{"compound": "4H-silver(I) iodide", "space_group": "P63mc, hexagonal", "system": "nanosheet, 2L", "method": "rVV10", "calculated min. direct gap [eV]": 1.503, "measured": "bulk AgI (wurtzite, P63mc): band gap = 2.8 eV (300 K)"}
{"compound": "WCr", "system": "(001)-oriented slab, thickness ≈ 13 Å, indexed as {110} in the underlying cubic cell, V substituted for the outermost Cr", "method": "DFT-PBEsol", "work function φ [eV]": 5.0}
{"compound": "TiTaCN(11-20)", "space_group": "R3m, rhombohedral", "system": "film 6.1 angstroms in thickness", "method": "DFT-r2SCAN", "calculated energy gap [eV]": 0.0}
{"compound": "BaIr8P4", "space_group": "I4/m", "system": "(110) surface, 14.6 Å film", "method": "DFT-PBEsol", "N(E) within ~0.2 eV of EF [states/eV per atom]": 0.421}
{"compound": "La8Ru3Pt2", "space_group": "P-1", "system": "neutral La-on-Ru antisite (7-fold site), 26-atom cell", "method": "DFT-r2SCAN", "displacement d_max of the most displaced host atom [angstrom]": 1.705}
{"compound": "La6CSb2", "space_group": "Fm-3m", "system": "(111) surface, 5.8 Å film", "method": "mBEEF", "work function φ [eV]": 2.7}
{"compound": "α-lithium iridate", "space_group": "C2/m, monoclinic", "system": "Rh substitutional on Ir, 1 of 6 replaced", "method": "DFT-r2SCAN", "cell parameter a [angstrom]": 5.253, "lattice parameter b [angstrom]": 8.414, "c-axis length [angstrom]": 5.159, "average of the 6 shortest interatomic distances from the doping site [angstrom]": 2.028, "relative change in volume per atom [%]": -0.308}
{"compound": "indium monotelluride", "system": "neutral vacancy on the Te sublattice in a sheet, 36-atom host supercell", "method": "DFT-r2SCAN", "ionization potential (IP) [eV]": 5.4}
{"compound": "Ca4PdPt3In2", "space_group": "P1, triclinic", "method": "DFT-r2SCAN", "average distance d_avg from Pd to the 10 nearest atoms [angstrom]": 3.000}
{"compound": "MgCd4Se2Te3", "space_group": "Cm, monoclinic", "system": "neutral antisite Se on the Te sublattice (next to 3 Cd and 1 Mg), 30-atom host supercell", "method": "DFT-HSE06", "mean outward relaxation of the nearest neighbours around the defect [angstrom]": -0.142, "displacement d_max of the most displaced host atom [angstrom]": 0.186}
{"compound": "Fe2CoNi4", "space_group": "I4/mmm", "method": "BEEF-vdW", "magnetic moment [μB per atom]": 1.3}
{"compound": "B2 potassium fluoride", "method": "GW (G0W0@HSE06)", "calculated largest Eg near the Fermi energy [eV]": 10.78, "calculated energy separation between the highest filled and lowest empty states [eV]": 10.78, "measured": "KF (rocksalt, Fm-3m): band gap = 10.9 eV (80 K, direct, Γ15(3/2)-Γ1 interband threshold, optical absorption)"}
{"compound": "MgPd5Zn2", "space_group": "I4/mmm", "system": "neutral Zn-on-Mg antisite, 32-atom cell, from the pure elements", "method": "DFT-PBEsol", "formation enthalpy [eV]": 0.7}
{"compound": "MgCd3Hg4Te8", "space_group": "Pm, monoclinic", "system": "Bi substitutional on Hg (site 1 of 4), 1 of 8 replaced", "method": "DFT-HSE06", "remark": "doubtful", "substitution energy E_sub [eV]": 1.7}
{"compound": "RuPt4Pd3(100)", "space_group": "I4/mmm, tetragonal", "system": "film 3.9 angstroms in thickness", "method": "DFT-HSE06", "work function φ [eV]": 5.4}
{"compound": "Mg2IrSi2", "space_group": "P4/mbm, tetragonal", "system": "neutral interstitial Si, 40-atom host supercell", "method": "HSE12s", "N(E) within ~0.4 eV of EF [states/eV per atom]": 0.144}
{"compound": "Ta3Pd", "space_group": "Pm-3n", "system": "Au substituting for Pd, 1 in 8", "method": "MS-PBEl", "remark": "doubtful: it includes the strain energy of another functional's geometry", "substitution energy E_sub [eV]": 0.4}
{"compound": "Ca3Pt2Rh2Ge4", "space_group": "Immm, orthorhombic", "system": "neutral vacancy on the Ge sublattice (3-fold site), 33-atom cell, chemical potentials of the pure elements", "method": "DFT-r2SCAN", "formation enthalpy [eV]": 1.8}
{"compound": "LiAgInGaS4", "space_group": "C2, monoclinic", "method": "optB88-vdW", "mean atomic volume [A^3/atom]": 23}
{"compound": "Cd4HgSeTe4", "space_group": "I-4, tetragonal", "method": "SevenNet-l3i5 (machine-learned potential)", "incompressibility [GPa]": 36}
{"compound": "YSc2S3", "space_group": "P-3m1", "system": "neutral Y vacancy, 24-atom cell", "method": "WC", "N(E) within ~0.4 eV of EF [states/eV per atom]": 0.453}
{"compound": "RhCo2Ni3Al6", "space_group": "Amm2, orthorhombic", "system": "neutral antisite Al on the Ni sublattice (site 2 of 3), 24-atom host supercell", "method": "r2SCAN+rVV10", "spin polarization P close to the Fermi level [%]": 3.66, "cell spin magnetic moment [Bohr magnetons]": 2.63, "maximum site-projected spin moment [Bohr magnetons]": 0.811}
{"compound": "Sr5Ge2Si", "space_group": "I4/mcm, tetragonal", "system": "Pb substitutional on Si, 1 of 4 replaced", "method": "DFT-HSE06", "N(E) within ~0.4 eV of EF [states/eV per atom]": 0.346}
{"compound": "LaScP2(11-20)", "space_group": "R-3m, rhombohedral", "system": "film 11.9 angstroms in thickness", "method": "PET-MAD-S 1.6 (machine-learned potential)", "E_surf [J/m2]": 1.3}
{"compound": "8H-cadmium(II) iodide", "space_group": "P3m1, trigonal", "system": "S substitutional on I (site 2 of 8), 1 of 24 replaced", "method": "r2SCAN+D3(BJ)", "cell spin magnetic moment [Bohr magnetons]": 1, "maximum site-projected spin moment [Bohr magnetons]": 0.602}
{"compound": "SrCa2Al", "space_group": "P4/mmm", "system": "(110) surface, 5.3 Å film", "method": "DFT-r2SCAN", "N(E) within ~0.2 eV of EF [states/eV per atom]": 0.871}
{"compound": "Mn8LiCo15Si8", "space_group": "F-43m, cubic", "method": "DFT-r2SCAN", "N(E) within ~0.4 eV of EF [states/eV per atom]": 0.361, "spin polarization P close to the Fermi level [%]": 59.24, "maximum site-projected spin moment [Bohr magnetons]": 3.199}
{"compound": "CaIrGaAl(11-20)", "space_group": "R3m, rhombohedral", "system": "film 4.3 angstroms in thickness", "method": "DFT (LDA)", "work function φ [eV]": 3.3}
{"compound": "indium(III) oxide", "space_group": "R-3, rhombohedral", "method": "DFT (LDA)", "calculated min. direct gap [eV]": 1.186, "measured": "In2O3 (Ia-3): optical gap = 3.7 eV"}
{"compound": "NaLi2AsO4", "space_group": "Pmn21, orthorhombic", "system": "Cl substitutional on O (site 2 of 3), 1 of 16 replaced", "method": "DFT-HSE06", "cell parameter a [angstrom]": 6.927, "lattice parameter b [angstrom]": 5.276, "c-axis length [angstrom]": 5.322, "average distance from the dopant atom to the nearest neighboring atom [angstrom]": 2.258, "relative change in volume per atom [%]": 5.468}
{"compound": "YAuSi", "space_group": "Cmc21, orthorhombic", "method": "DFT-r2SCAN", "incompressibility [GPa]": 102}
{"compound": "Na4C4P3N", "space_group": "Fmm2, orthorhombic", "method": "DFT-PBEsol", "calculated energy gap [eV]": 2.4}